compound, symmetry, functional, volume per atom [Å3/atom]
Hf-Mo compound Hf3Mo, "R-3m, rhombohedral", DFT (r2SCAN), 20
Sr9Y2O12, P-3m1, r2SCAN+rVV10, 16
Ti4NbN5 (titanium niobium nitride), "C2/m, monoclinic", DFT (r2SCAN), 10
Sc2HfAu6, I4/mmm, DFT-PBEsol, 18
Ni-Pt-Zn compound Ni3PtZn4, "Pmmm, orthorhombic", DFT (r2SCAN), 12
Mn3Au4O8 (manganese gold oxide), "P41212, tetragonal", r2SCAN+U, 13
Na3LaB2O6, "P21/c, monoclinic", hybrid DFT (HSE06), 13
Hf3Ni3Sb4 (hafnium nickel antimonide), "I-43d, cubic", HSEsol, 18
CoIrSi4 (cobalt iridium silicide), "I41/amd, tetragonal", DFT-PBEsol, 14
LiTlMg6O8 (lithium thallium magnesium oxide), "Fm-3m, cubic", DFT (r2SCAN), 10
Cs2Cu5NiSe6, P-4m2, DFT (r2SCAN), 23
La2Pd11Ga3Th4O10, Cmce, DFT (r2SCAN), 16
ScGe3 (scandium germanide), "Pm-3m, cubic", DFT (r2SCAN), 18
CaMgSi4 (calcium magnesium silicide), "Immm, orthorhombic", DFT (r2SCAN), 19
Mn2Al2HfON4, R-3m, DFT (r2SCAN), 11
ScZrN2 (scandium zirconium nitride), "P-3m1, trigonal", DFT (r2SCAN), 12